Within r²SCAN+rVV10, ClI$_{2}$Ru [Amm2, orthorhombic] is found to have a mean Bader atomic volume of ruthenium of 14.7 Å^3, a mean Bader atomic volume of iodine of 38.5 Å^3 and a mean Bader atomic volume of chlorine of 28.4 Å^3.

Cr$_{2}$Se$_{6}$Tl$_{3}$Zr [C2/m, monoclinic] was studied in r²SCAN+rVV10, where its mean Bader atomic volume of thallium equals 29.2 Å^3, its mean Bader atomic volume of chromium equals 11.1 Å^3, its mean Bader atomic volume of zirconium equals 13.4 Å^3 and its mean Bader atomic volume of selenium equals 28.1 Å^3.

Br$_{6}$MnTl$_{3}$ [P-1, triclinic] was studied in r²SCAN+U+rVV10, where its mean Bader atomic volume of thallium equals 29.1 Å^3, its mean Bader atomic volume of manganese equals 12.4 Å^3 and its mean Bader atomic volume of bromine equals 35.6 Å^3.

Ag$_{3}$AuI$_{8}$ [C2/m, monoclinic] was studied in r²SCAN+rVV10, where its mean Bader atomic volume of silver equals 20.2 Å^3, its mean Bader atomic volume of gold equals 22.6 Å^3 and its mean Bader atomic volume of iodine equals 40.7 Å^3.